| Compound | Symmetry | Case | Functional | Remark | Result | observed |
|---|---|---|---|---|---|---|
| fluorite-type Al2Cu | Fm-3m | - | DFT-PBE | - | formation energy from the elements -0.19 eV/atom | Al2Cu (θ, I4/mcm): formation enthalpy = -0.139 eV/atom |
| Ga2AlAs3 | P3m1 | (11-20) surface, 8.0 Å film | PBE+D3(BJ) | - | E$_{vac}$ − E$_{VBM}$ 5.08 eV | - |
| face-centered cubic copper | - | - | DFT-PBE | - | near-Fermi-level density of states (DOS, window half-width ≈ 0.4 eV) 0.334 states/eV per atom; ħω_p (directional average) 8.921 eV; directionally averaged resistivity–mean free path product 6.769 10⁻¹⁶ Ω m² | plasma energy = 8.88 eV (Drude fit to measured dielectric function) |
| trigonal Ti$_{2}$NbCN$_{2}$ | P$\bar{3}$m1 | (10$\bar{1}$0)-oriented surface, 10.6 Å slab | optB88-vdW | doubtful: it includes the strain energy of another functional's geometry | surface energy per unit area 2.89 J/m^2 | - |
| YSc4N5 | I4/m | - | DFT-PBEsol | - | unit cell dimension a 7.189 angstrom; unit cell dimension c 4.566 angstrom; calculated density 4.768 g/cc; mean nearest-neighbor separation 2.210 angstrom; smallest interatomic separation 2.191 angstrom | - |
| 2H-tungsten(IV) telluride | P6$_{3}$/mmc | two-dimensional crystal, 4-layer slab | HSE06@PBE | doubtful: the step to a band edge, which was taken from another method's bands, may not hold here | EA 3.39 eV | - |
| trigonal LaAl$_{2}$Ge$_{2}$ | P$\bar{3}$m1 | neutral Ge-on-Al antisite defect, 45-atom supercell at -1.5% (0001) epitaxial strain | PBE+D3 | - | near-Fermi-level density of states (DOS, window half-width ≈ 0.4 eV) 0.344 states/eV per atom | - |
| monoclinic Si$_{3}$SnGe$_{2}$ | Cm | - | DFT-r2SCAN | doubtful: it includes the strain energy of another functional's geometry | energy relative to the composition-weighted average of SiGe and SiSn in their Cm forms 30.37 meV atom⁻¹ | - |
| cubic cadmium(II) telluride | - | substitutional Sb impurity at the Te site, 1 out of 16 | DFT-PBE | doubtful | total magnetic moment per cell 0.154 μ_B; maximum local spin moment 0.018 μ_B | - |
| orthorhombic PbSn$_{3}$O$_{4}$ | Pmm2 | two-dimensional crystal, 1 ML | DFT (LDA) | - | energy of cleavage 0.48 J/m^2 | - |
| BaNa2S2 | P-3m1 | - | mBJ | - | calculated max. energy gap near E$_{F}$ 4.484 eV; calculated HOMO-LUMO gap 4.484 eV | - |
| Hf2TiSiO8 | Imm2 | - | DFT-PBE | - | harmonic mean of the directional hole effective masses 1.822 mₑ | - |